Calculated properties

With HSE, we obtain for Mo on Ti's site in rutile TiO2 in P42/mnm (net spin 0 μB at charge +2 and 1 μB at charge +1) (remark: depends on the cell's size; such barriers missed their lab check, and real ones can be far lower) a Marcus activation energy for electron capture by the defect in charge state +2 of 0.00 eV. Calculations on Bi on Si's site next to interstitial N in diamond cubic Si in Fd-3m (net spin 1 μB at charge +1 and 0 μB at charge 0) with HISS (remark: such barriers missed their lab check, and real ones can be far lower) yield a Marcus activation energy for electron capture by the defect in charge state +1 of 0.10 eV and an activation barrier for capture of a hole at charge 0, Marcus model of 0.00 eV. Calculations on Os on Ga's site in zinc-blende GaP in F-43m (net spin 0 μB at charge +1 and 1 μB at charge 0) with HSE (remark: such barriers missed their lab check, and real ones can be far lower) yield a Marcus activation energy for electron capture by the defect in charge state +1 of 1.50 eV, a height of the crossing point above the initial-state minimum in the configuration coordinate diagram, hole capture at q = 0 of 0.99 eV and an activation barrier for capture of a hole at charge 0, Marcus model of 0.77 eV. Calculations on a lanthanum dopant on a hafnium site neighboring a carbon dopant on an oxygen site in monoclinic HfO2 (4-coordinate O site, mean O–Hf bond length 2.20 Å, spin-only moments 0 μB (charge -1) and 1 μB (charge -2), charge -2 in a higher-lying local minimum) with HSE (remark: a lower electronic state was found; other motions may carry the capture; the host also self-traps holes; from an extrapolated curve; such barriers missed their lab check, and real ones can be far lower) yield an activation barrier for capture of a hole at charge -2, Marcus model of 0.27 eV. Calculations on B on Mg's site in MgO in Fm-3m (net spin 1 μB at charge 0 and 0 μB at charge -1) with HSE (remark: other motions may carry the capture; one vibration describes it poorly; from an extrapolated curve; such barriers missed their lab check, and real ones can be far lower) yield an activation barrier for capture of a hole at charge -1, Marcus model of 1.74 eV. Calculations on an indium monovacancy neighboring a tin dopant on an indium site in bixbyite In2O3 in Ia-3, no. 206 (6-fold O-coordinated In site (mean distance 2.18 Å) and 6-fold O-coordinated In site (mean distance 2.19 Å), total magnetic moment 1 μB for q = +1 and 0 μB for q = 0) with HSE (remark: one charge is never the lowest (negative U); a lower electronic state was found; the host also self-traps holes; such barriers missed their lab check, and real ones can be far lower) yield an activation barrier for capture of a hole at charge 0, Marcus model of 0.04 eV. With HISS, we obtain for a carbon monovacancy neighboring a nitrogen dopant on a carbon site in 4H-SiC in P63mc, no. 186 (hk configuration on the C sublattice, M = 0 μB (q = +3) and 1 μB (q = +2), metastable geometry in the +2 charge state) (remark: the pair isn't bound at some charges; such barriers missed their lab check, and real ones can be far lower) a Marcus activation energy for electron capture by the defect in charge state +3 of 0.88 eV, a height of the crossing point above the initial-state minimum in the configuration coordinate diagram, hole capture at q = +2 of 0.29 eV and an activation barrier for capture of a hole at charge +2, Marcus model of 0.29 eV. With DD-r²SCAN, we obtain for Ru on Cd's site in zinc-blende CdTe in F-43m (net spin 1 μB at charge +1 and 2 μB at charge 0, in a metastable form at charge 0) (remark: a lower electronic state was found; such barriers missed their lab check, and real ones can be far lower) a Marcus activation energy for electron capture by the defect in charge state +1 of 0.60 eV and an activation barrier for capture of a hole at charge 0, Marcus model of 0.13 eV. With HSE, we obtain for a copper dopant on a hafnium site in zircon-type HfSiO4 (N↑ − N↓ equivalent to 2 μB at q = -1 and 1 μB at q = -2) (remark: the carrier changes its orbital on the way; such barriers missed their lab check, and real ones can be far lower) an activation barrier for capture of a hole at charge -2, Marcus model of 0.03 eV. Calculations on an arsenic monovacancy neighboring a zinc dopant on a gallium site in zincblende GaAs (N↑ − N↓ equivalent to 0 μB at q = +2 and 1 μB at q = +1) with r²SCAN (remark: one charge is never the lowest (negative U); other motions may carry the capture; such barriers missed their lab check, and real ones can be far lower) yield a Marcus activation energy for electron capture by the defect in charge state +2 of 0.05 eV. Calculations on a strontium dopant on an aluminum site in wurtzite AlN in P63mc, no. 186 (N↑ − N↓ equivalent to 1 μB at q = 0 and 0 μB at q = -1) with DD-r²SCAN (remark: such barriers missed their lab check, and real ones can be far lower) yield an activation barrier for capture of a hole at charge -1, Marcus model of 0.25 eV. Calculations on Sn on Si's site next to interstitial H in alpha-quartz SiO2 in P3221 (net spin 1 μB at charge 0 and 0 μB at charge -1) with DD-r²SCAN (remark: it has rearranged away from the named sites; the carrier changes its orbital on the way; such barriers missed their lab check, and real ones can be far lower) yield a Marcus activation energy for electron capture by the defect in charge state 0 of 0.96 eV. With DD-r²SCAN, we obtain for hydrogen in an interstitial position neighboring a nitrogen dopant on an oxygen site in B4 ZnO (N↑ − N↓ equivalent to 1 μB at q = +3 and 0 μB at q = +2) (remark: one charge is never the lowest (negative U); the pair isn't bound at some charges; such barriers missed their lab check, and real ones can be far lower) a Marcus activation energy for electron capture by the defect in charge state +3 of 0.33 eV, a height of the crossing point above the initial-state minimum in the configuration coordinate diagram, hole capture at q = +2 of 0.06 eV and an activation barrier for capture of a hole at charge +2, Marcus model of 0.06 eV. With HISS, we obtain for interstitial O in cubic Y2O3 in Ia-3 (net spin 0 μB at charge 0 and 1 μB at charge -1, in a metastable form at charge 0) (remark: a lower electronic state was found; one charge is never the lowest (negative U); one vibration describes it poorly; from an extrapolated curve; such barriers missed their lab check, and real ones can be far lower) a Marcus activation energy for electron capture by the defect in charge state 0 of 0.04 eV. Calculations on a beryllium dopant on a zirconium site in monoclinic ZrO2 (net magnetization 0 μB (q = 0), 1 μB (q = -1), metastable geometry for q = -1) with DD-r²SCAN (remark: it has rearranged away from the named sites; the same atoms are lower as another defect; one charge is never the lowest (negative U); one vibration describes it poorly; the host also self-traps holes; from an extrapolated curve; such barriers missed their lab check, and real ones can be far lower) yield an activation barrier for capture of a hole at charge -1, Marcus model of 0.15 eV. With DD-r²SCAN, we obtain for fluorine in an interstitial position neighboring a hafnium dopant on an indium site in monoclinic ZnGaInO4 in P2/m, no. 10 (cations ordered, In site, first shell of 6 O with mean distance 2.19 Å, m_tot = 1 μB at q = +1 and 0 μB at q = 0, metastable (not lowest-energy) state at q = +1) (remark: one vibration describes it poorly; from an extrapolated curve; such barriers missed their lab check, and real ones can be far lower) a Marcus activation energy for electron capture by the defect in charge state +1 of 0.38 eV, a height of the crossing point above the initial-state minimum in the configuration coordinate diagram, hole capture at q = 0 of 0.00 eV and an activation barrier for capture of a hole at charge 0, Marcus model of 0.06 eV.